Simulation summary

Q: What does LDA (VWN) give for the (001) surface of MnCu5 (space group P2/m) (6.3 Å film)?
A: The density of states within about 0.2 eV of the Fermi level is 0.496 states/eV per atom, the spin polarisation near the Fermi level is -21.65 % and the largest spin moment on one atom is 3.323 μB.

Q: What does PBE give for Pt$_{2}$B (space group P6$_{3}$/mmc)?
A: The density of states within about 0.2 eV of the Fermi level is 0.574 states/eV per atom.

Task: estimate the PBEsol result for the (001) surface of YB12 (space group Fm-3m) (11.2 Å film).
Answer: density of states within about 0.2 eV of the Fermi level 0.168 states/eV per atom

Task: estimate the PBE result for a (111)-oriented L12 Ti$_{3}$Au surface (11.6 Å film).
Answer: density of states within about 0.2 eV of the Fermi level 1.652 states/eV per atom

Task: estimate the r²SCAN result for a (110)-oriented VTiGe$_{4}$ surface (space group F222) (4.2 Å film).
Answer: density of states within about 0.2 eV of the Fermi level 0.447 states/eV per atom

Task: estimate the r²SCAN result for a (11$\bar{2}$0)-oriented WHfC surface (space group P3m1) (4.6 Å film).
Answer: density of states within about 0.2 eV of the Fermi level 0.473 states/eV per atom

Q: What does PBEsol give for a (001)-oriented MnP-type PtGe surface (12.2 Å film) (remark: doubtful)?
A: The density of states within about 0.2 eV of the Fermi level is 0.356 states/eV per atom.

Task: estimate the LDA result for a (001)-oriented NiCoGeSi surface (space group P2$_{1}$) (9.2 Å film).
Answer: density of states within about 0.2 eV of the Fermi level 0.474 states/eV per atom